- LaVO3 (Pnma), no spin: DFT (PBEsol) (remark: doubtful: it includes the strain energy of another functional's geometry) total energy referenced to the ferromagnetically initialised calculation 106.8 meV per V atom
- tetragonal PbVO₃, non-spin-polarized: SCAN (remark: doubtful: it includes the strain energy of another functional's geometry) total energy referenced to the ferromagnetically initialised calculation 233.8 meV per V atom
- cubic SrVO3 (Pm-3m), no spin: RPBE (remark: doubtful: it includes the strain energy of another functional's geometry) total energy referenced to the ferromagnetically initialised calculation 18.23 meV per V atom
- HfVS₄ (C2/m), AFM stacking of FM (010) layers: DFT (PBE) (remark: doubtful: it includes the strain energy of another functional's geometry) total energy referenced to the ferromagnetically initialised calculation 6.07 meV per V atom
- calcite-type VBO₃ (R3̄c), AFM stacking of FM (0001) layers: AM05 (remark: doubtful: it includes the strain energy of another functional's geometry) total energy referenced to the ferromagnetically initialised calculation 201.7 meV per V atom
- HfNbV₂O₈ (C2/m), AFM stacking of FM (110) layers: MS2 (remark: doubtful: it includes the strain energy of another functional's geometry) total energy referenced to the ferromagnetically initialised calculation 76.03 meV per V atom
- CaVS₃ (P4mm), AFM stacking of FM (100) layers: DFT (PBE) (remark: doubtful) total energy referenced to the ferromagnetically initialised calculation -138.9 meV per V atom
- VNbO4 (Cmmm), spins alternating (010) planes: DFT (r2SCAN) (remark: doubtful: it includes the strain energy of another functional's geometry) total energy referenced to the ferromagnetically initialised calculation 28.74 meV per V atom
- HfZrV₂S₈ (P2/m), AFM stacking of FM (001) layers: r2SCAN+rVV10 (remark: doubtful: it includes the strain energy of another functional's geometry) total energy referenced to the ferromagnetically initialised calculation 5.69 meV per V atom
- VAlO₃ (R3c), non-spin-polarized: DFT (r2SCAN) (remark: doubtful: it includes the strain energy of another functional's geometry) total energy referenced to the ferromagnetically initialised calculation 1187 meV per V atom
- LiLaVAs₂ (Pmmm), AFM stacking of FM (100) layers: WC (remark: doubtful: it includes the strain energy of another functional's geometry) total energy referenced to the ferromagnetically initialised calculation 68.02 meV per V atom
- WVO₄ (Cmmm), non-spin-polarized: DFT (PBEsol) (remark: doubtful: it includes the strain energy of another functional's geometry) total energy referenced to the ferromagnetically initialised calculation -11.24 meV per V atom